Simulation summary

Within harmonic transition-state theory on optB88-vdW//rev-vdW-DF2, the reaction CH3CH(CH3)OH* → CH3CH(CH3)O* + H* on Mo(110) precovered with 1.1 PhMe per nm² (1.75 nm² cell) (remark: the same calculation in rev-vdW-DF2 missed its lab check on clean surfaces' barriers; any barrier to entering the layer is left out; may be too fast, as any rise to the separated fragments isn't counted) is found to have a log10 of the reaction probability per collision from the gas (300 °C, if the layer doesn't block it) of 0.0.